DFT results

DFT-LDA predicts that Cd1 O2 Sr1 (R3̄m) (on the lattice of SrCaO2) has a static dielectric constant of 19.1.

GFN1-xTB (tight binding) predicts that Ge3 Si5 Sn4 (Cm) (+2% biaxial strain in the (100) plane) has an energy relative to the unstrained cell of 5.316 meV/atom and a mean in-plane stress, positive in tension of 1.595 GPa.

LDA (VWN)+U gives CoNiF4 (Cmmm) a largest spin moment on one atom of 2.736 μB.

SevenNet-0 (machine-learned potential) gives InGa2As3 (Imm2) (+4.5% uniaxial strain along [001]) an energy relative to the unstrained cell of 8.065 meV/atom and a uniaxial stress, positive in tension of 2.370 GPa.

DFT (PBE) predicts that C2 Si1 (P3m1) (-2.4% biaxial strain in the (0001) plane) has an energy relative to the unstrained cell of 20.64 meV/atom and a mean in-plane stress, positive in tension of -15.90 GPa.

DFT (PBEsol) predicts that Ag1 Au1 O8 Re2 (I4̄) (remark: doubtful) has a hole mass (harmonic mean over directions) of 2.229 m_e.

PBEsol0 gives Pb1 Se1 Sn1 Te1 (P3m1) a theoretical smallest direct gap of 1.794 eV.

PET-OMat-S (machine-learned potential) gives Al3 As4 In4 P3 (R3m) (+1% biaxial strain in the (0001) plane, other dimensions held) an energy relative to the unstrained cell of 2.262 meV/atom and a mean in-plane stress, positive in tension of 1.380 GPa.

Measurements on unstrained Ir1 Mn3 (L12 (AuCu3 type), Pm-3m) find a band gap of 0 eV (metallic, no gap). WC gives Ir1 Mn3 (P6₃/mmc) (+4.5% uniaxial strain along [1-100], other dimensions held) a theoretical band gap of 0.00 eV.

vdW-DF-cx gives F3 Na1 Nb1 (Pm3̄m) (at 12 GPa) a density of states within about 0.2 eV of the Fermi level of 0.968 states/eV per atom.

DFT (PBE) predicts that Hf1 Nb1 O6 Ti1 (Imm2) has a formation energy of -2.81 eV/atom.

PET-OMAD-S (machine-learned potential) predicts that ordered In₀.₈Ga₀.₂N (Imm2) has a bulk modulus of 137 GPa.